Simulation summary

Formula & Space group & Case & Functional & Result \\
\hline
lacunar spinel GaNb4S8 & - & (100) face & r2SCAN & WF 5.01 eV \\
monoclinic Bi2W3O12 & P21/c, monoclinic & - & HSE06, of the electrons alone, at long wavelengths & birefringence Δn 0.085; refractive index 2.086 \\
stillwellite-type lanthanum borogermanate & P31, trigonal & - & HSE06 & magnetization M 0.00 μ_B/atom \\
Ba2GeTe4 & Ama2 & - & HSE06 & magnetization M 0.00 μ_B/atom \\